With DFT-PBEsol, we obtain for K6CSe (P-6m2, no. 187) (remark: doubtful) a N(E) within ~0.2 eV of E_F of 0.441 states/eV per atom.
With DFT-PBEsol, we obtain for barium iron titanium oxide (BaFe2TiO6) (P4/mmm, no. 123) (remark: doubtful) a ρ_calc of 6.226 g/cm3, an average nearest-neighbor distance of 1.994 Å, a cell parameter a of 3.775 Å, a unit-cell edge length c of 7.353 Å and a ⟨d⟩ from the Ti site to its 12 NNs of 2.507 Å.
With GW (G₀W₀@PBE), we obtain for zinc-blende GaAs (F-43m) a calculated minimum direct band gap of 0.992 eV. Measurements on it find a band gap of 1.42 eV (cubic, direct).
With PET-OMAD-S (machine-learned potential), we obtain for Hg2SeTe (R3m) a frequency of the lowest Γ-point optical mode (negative values denote imaginary frequencies) of 14.97 1/cm.
Calculations on lutetium bismuth iron oxide (LuBi2FeO6) (R3, no. 146) with DFT-PBE yield a reciprocal of the direction-averaged inverse hole effective mass of 2.973 m_0 and a largest on-site spin moment of 3.962 Bohr magnetons.
With MACE-MPA-0+D3(BJ) (machine-learned potential), we obtain for indium gallium aluminum oxide (In2GaAlO6) (P-6m2, no. 187) (-0.8% strain applied along the [0001] axis) a strain energy per atom of 0.480 meV atom⁻¹ and an axial stress under uniaxial loading (tensile positive) of -1.686 GPa.
Calculations on scandium aluminum indium oxide (ScAlIn2O6) (R3, no. 146) (-1.5% strain applied along the [0001] axis) with DFT-PBEsol yield an effective mass of electrons of 0.32 m_0.
With PET-MAD-S 1.6 (machine-learned potential), we obtain for intermetallic Cu12AlZnBi2 (P-6m2, no. 187) (-0.8% strain applied along the [11-20] axis) a cell volume per atom of 13.9 Å3/atom.